Calculated properties

* non-crystalline InGaZnO$_{4}$ formed by cooling at 270 kelvin per picosecond, Ga atom (bonded to 5 O; to 6 O without the defect; 2.25 Å from the defect) at interstitial H (charge -1; as a hydroxyl; nearest metals Ga at 2.2 Å, Ga at 2.3 Å, Ga at 2.6 Å, Zn at 2.7 Å and Ga at 2.8 Å): LAK on r²SCAN geometries (remark: such values missed their lab check; a learned potential made the glass; metals trap two of the electrons, and in HSE06 such forms are almost never as stable as charge +1; includes a lasting rearrangement of the glass) ⁷¹Ga quadrupolar coupling constant C_Q 17.3 MHz